DFT results

compound, symmetry, case, method, surface formation energy [J/m^2]
orthorhombic calcium metagermanate perovskite, -, (110) surface, r²SCAN, 1.2
triclinic Bi3InO16Ta4, P1, (001) surface, r²SCAN, 0.7
BaNdGaO4, I4mm, (110) surface, r²SCAN, 1.0
orthorhombic LuPd2Si, Pnma, (301) surface, r²SCAN, 1.6
monoclinic Cl5NY4, C2/m, (401) surface, r2SCAN+rVV10, 0.5
cubic Al16Hf6Os7, Fm-3m, (331) surface, r²SCAN, 2.1
Ba2Ag2Te3, C2/m, (001) surface, r2SCAN+rVV10, 0.5
trigonal Na2O2Sr, P-3m1, (0001) surface, r²SCAN, 0.3
ZrSi2-type titanium digermanide, -, (041) surface, r²SCAN, 1.1
VFe6Ge, R-3m, (01-18) surface, r²SCAN, 2.2
low-temperature Ge3Ru2, -, (021) surface, r²SCAN, 1.6
ThAl4C4, I4/m, (120) surface, r²SCAN, 1.6
rhombohedral Gd6O12W, R-3, (21-31) surface, r²SCAN, 0.9
orthorhombic CuS3SrY, Pnma, (012) surface, r2SCAN+rVV10, 0.9
HgC4F6, P-1, (100) surface, r2SCAN+rVV10, 0.1
monoclinic AsCdCsO4, P2_1/m, (001) surface, r²SCAN, 0.1